crystal & symmetry & functional & lowest plasmon energy (best-conducting or mean polarization) [eV] \\
\hline
SrHg & Pm-3m & r²SCAN, for the best-conducting or the mean polarisation & 3.99 \\